{"formula": "Sc2Fe2Ga2C", "sg": "C2/m", "xc": "r²SCAN", "largest spin magnetic moment in an atom-centered sphere [μB]": 2.18}
{"formula": "NaRu(PO₄)₂", "sg": "R3̄, no. 148", "xc": "r²SCAN", "avg. Bader charge (Na) [e]": 0.94, "avg. Bader charge (Ru) [e]": 2.28, "avg. Bader charge (P) [e]": 3.86, "avg. Bader charge (O) [e]": -1.37}
{"formula": "Zr₅AgSb₃", "sg": "P6₃/mcm, no. 193", "xc": "r²SCAN", "ρ × λ (worst axis) [×10⁻¹⁶ Ω m²]": 39.9}
{"formula": "Ba2CrTaSe6", "sg": "C2/m", "xc": "r²SCAN+rVV10", "CBM effective mass [mₑ]": 1.40}
{"formula": "Na4Cr3NpS8", "sg": "R-3m", "xc": "r²SCAN", "dNN(Cr–S) [Å]": 2.48, "dNN(Np–S) [Å]": 2.69, "dNN(Na–S) [Å]": 2.72}
{"formula": "Sc₃Zn₄Ge₄", "sg": "C2/m, no. 12", "xc": "r²SCAN", "reflection dip wavelength λ_dip [nm]": 610, "dip reflectance [%]": 52}
{"formula": "RhIr2Te6", "sg": "C2/m", "xc": "r²SCAN", "ωp [eV]": 2.29, "Fermi-surface rms average of vF [×10⁵ m/s]": 4.73, "resistivity–mean free path product (ρλ) [×10⁻¹⁶ Ω m²]": 47.4, "minimum plasma frequency [eV]": 1.35, "ωp,max [eV]": 2.89, "best-axis ρλ [×10⁻¹⁶ Ω m²]": 32.4}
{"formula": "VW₈", "sg": "I4/mmm, no. 139", "xc": "r²SCAN", "elastic modulus c11 [GPa]": 532, "elastic modulus c12 [GPa]": 193, "elastic modulus c13 [GPa]": 194, "elastic modulus c33 [GPa]": 534, "elastic modulus c44 [GPa]": 138, "elastic modulus c66 [GPa]": 137}
{"formula": "MnNiPd₂", "sg": "P4/mmm, no. 123", "xc": "r²SCAN", "avg. Bader charge (Mn) [e]": 0.89, "avg. Bader charge (Ni) [e]": 0.08, "avg. Bader charge (Pd) [e]": -0.49}
{"formula": "RbLiLa₂Se₄", "sg": "Cmcm, no. 63", "xc": "HSE", "theoretical minimum direct band gap [eV]": 2.46, "theoretical energy gap including spin-orbit interaction [eV]": 2.38}
{"formula": "strontiohurlbutite (SrBe₂(PO₄)₂)", "xc": "r²SCAN", "principal component of the electric field gradient at the strontium site [×10²¹ V/m²]": 5.59, "ηQ(Sr)": 0.39, "unsigned quadrupole coupling constant (QCC) of Sr [MHz]": 41.2, "highest NQR transition frequency for Sr [MHz]": 6.78}
{"formula": "AuGe4Te5", "sg": "I4/mmm", "xc": "r²SCAN+rVV10", "Au 5d orbital occupancy per atom": 9.7, "mean energy of the filled gold 5d states measured from the Fermi level [eV]": -4.29, "Ge 4s orbital occupancy per atom": 1.8, "mean energy of the filled germanium 4s states measured from the Fermi level [eV]": -7.67, "Ge 4p orbital occupancy per atom": 2.3, "Te 5s orbital occupancy per atom": 1.8}
{"formula": "Zr₃C₂", "sg": "C2/m, no. 12", "xc": "r²SCAN", "⟨V_Bader⟩(Zr) [Å^3]": 16.0, "⟨V_Bader⟩(C) [Å^3]": 15.3}
{"formula": "Y₃Au₂Ga", "sg": "P4/mmm, no. 123", "xc": "r²SCAN", "spectral extent of optical hyperbolicity [eV]": 0.00, "mean imaginary part of the interband dielectric function from 800 to 2500 nm": 38}
{"formula": "FeRhCu₂", "sg": "I4̄m2, no. 119", "xc": "r²SCAN", "shear modulus [GPa]": 69.4, "modulus of elasticity in tension [GPa]": 185, "Poisson's ratio ν": 0.34, "density ρ [g/cm3]": 9.59, "bulk modulus (K) [GPa]": 188, "elastic anisotropy (universal index)": 1.5}
{"formula": "NaLiAg₂I₄", "sg": "I4̄, no. 82", "xc": "r²SCAN+SOC", "SOC-corrected r2SCAN band gap [eV]": 2.80}